glassy Si–C–N–O (64 at.% Si, 17 at.% C, 11 at.% N and 8 at.% O, mass density 2.235 g cm⁻³) by r2SCAN+rVV10 (remark: a learned potential made the glass; this method failed its lab check; its conductivities tend to be low) -> AF thermal conductivity at 600 K 0.783 W/m·K